ordered Hf$_{0.5}$Ti$_{0.5}$F$_4$ in P2 by PBE+D3(BJ) => volumetric mass density 4.287 g/cm3, ⟨d$_{NN}$⟩ 1.880 Å, cell parameter a 5.081 Å, lattice parameter b 6.000 Å, lattice parameter c 5.107 Å, β angle of the conventional unit cell 109.7 °
Sn2SeS3, sheet, +1.5% biaxial strain in its plane by DFT (PBE) (remark: without LO-TO splitting) => highest optical phonon frequency at Γ 318 1/cm
PbHgSe$_2$, nanosheet, +0.75% biaxial strain in its plane by HSE03 (remark: doubtful) => electron affinity 5.6 eV
W$_3$GeSi$_5$ in Fmm2, -3% uniaxial strain along [001] by DFT (PBE) => atomic volume 14 Å3/atom
YVS$_6$, nanosheet, +2.4% biaxial strain in its plane by r2SCAN+rVV10 (remark: doubtful: the average over energy may be far from the value at the Fermi level itself, and can even change the other way) => mean density of states in a window of roughly ±0.2 eV centred on E$_F$ 0.264 states/eV per atom
SbAlP$_2$ in P$\bar{4}$m2 by MACE-MPA-0 (machine-learned potential) => atomic volume 25 Å3/atom
ordered AlSe$_{0.5}$S$_{0.5}$ in P3m1, +1.5% biaxial strain in the (0001) plane by PET-OMAD-S+D3(BJ) (machine-learned potential) => atomic volume 22 Å3/atom
fcc Ti by DFT (PBE) => bulk modulus B 107 GPa; vs experiment: Ti (α (hcp), P63/mmc): bulk modulus = 108.4 GPa (293 K)
Y$_6$ScInN$_8$ in C2/m by PET-OMat-S (machine-learned potential) => frequency of the lowest Γ-point optical mode (negative values denote imaginary frequencies) 89.58 1/cm
SnS, nanosheet by DFT (PBEsol) => ⟨d$_{NN}$⟩ 2.557 Å, thickness t measured between outermost atomic centres 2.833 Å, cell parameter a 4.042 Å, mean bond length between the Sn site and its 3 nearest neighbours 2.704 Å
HfTiS$_2$Se$_2$, nanosheet, +1.5% uniaxial strain along a shortest lattice vector, other dimensions held by PW91 => E$_{vac}$ − E$_{VBM}$ 5.7 eV
ordered InP$_{0.8}$Sb$_{0.2}$ in Imm2 by PET-MAD-S 1.6 (machine-learned potential) (remark: without LO-TO splitting) => highest optical phonon frequency at Γ 328 1/cm
LuN in Fm$\bar{3}$m, -0.8% biaxial strain in the (001) plane by DFT (PBEsol) => volumetric mass density 12.26 g/cm3, ⟨d$_{NN}$⟩ 2.330 Å, minimum first-shell distance around N 2.330 Å, d$_{max}$ from N to its first coordination shell 2.357 Å, ε$_⊥$ (normal to the (001) plane) 0.336 %; vs experiment: unstrained LuN (cubic, Fm-3m): density = 11.6 g/cm³ (298 K)
NbMo3C2N2 in P3m1, +0.8% uniaxial strain along [11-20] by DFT-LDA => mean density of states in a window of roughly ±0.2 eV centred on E$_F$ 0.334 states/eV per atom
TaMoC2 in P4/mmm by DFT (PBE) => mean density of states in a window of roughly ±0.2 eV centred on E$_F$ 0.453 states/eV per atom, mean Fermi velocity ⟨v$_F$⟩ 6.998 10⁵ m/s
ScInGa$_2$O$_6$ in P$\bar{3}$m1, +1.5% shear strain between [0001] and [1-100] by DFT (PBE) => hole eff. mass (directional harmonic avg.) 2.157 m₀, strain energy E$_s$ 0.777 meV per atom, shear stress 1.409 GPa
Heusler MnFe$_2$Al in Fm$\bar{3}$m, on the lattice of VFe2Al by DFT (PBE) => mean Fermi velocity ⟨v$_F$⟩ 1.351 10⁵ m/s, max. atomic spin moment m$_s$ 2.372 μ_B
ZrNbGe$_2$S$_8$ in Immm by MACE-MPA-0 (machine-learned potential) => frequency of the lowest Γ-point optical mode (negative values denote imaginary frequencies) -89.47 1/cm
HfNF in P$\bar{1}$, -1% biaxial strain in the (001) plane by DFT (PBE) => strain energy E$_s$ 2.004 meV per atom, mean in-plane normal stress in the tension-positive convention -2.069 GPa
Sn$_2$CdZnO$_4$ in Pm by DFT (PBE) => volumetric mass density 5.898 g/cm3, ⟨d$_{NN}$⟩ 2.110 Å, cell parameter a 5.921 Å, lattice parameter b 3.520 Å, lattice parameter c 6.484 Å, β angle of the conventional unit cell 93.36 °
TiPt$_2$SeTe$_5$ in P3m1 by DFT-LDA => net magnetization 0.0 μB/atom
K2OsCl5Br in I4mm, +3% biaxial strain in the (001) plane, other dimensions held by DFT (PBE) => net magnetization 0.2 μB/atom
SnPtS$_4$ in P$\bar{3}$m1 by rVV10 => atomic volume 21 Å3/atom
TaVN$_2$ in P$\bar{6}$m2, +2.4% biaxial strain in the (10-10) plane, other dimensions held by DFT (PBE) => ⟨d$_{NN}$⟩ 2.158 Å, minimum first-shell distance around Ta 2.230 Å, d$_{max}$ from Ta to its first coordination shell 2.250 Å